{"compound": "trigonal SnSTe", "space_group": "#156", "system": "two-dimensional crystal, 2 monolayers", "method": "PBEsol+D3", "average DOS within approximately ±0.2 eV of the Fermi level [states/eV per atom]": 0.350}
{"compound": "rhombohedral AuAg3", "space_group": "#166", "method": "BLYP", "average DOS within approximately ±0.2 eV of the Fermi level [states/eV per atom]": 0.246, "Fermi-surface average of vF [10⁵ m/s]": 13.91}